DFT results

According to r²SCAN, Y₅Sn₂Si₂ (space group Cmce) has a nearest neighbours (Si–Si) of 2.76 Å, a nearest neighbours (Y–Si) of 3.00 Å and a nearest neighbours (Y–Sn) of 3.11 Å.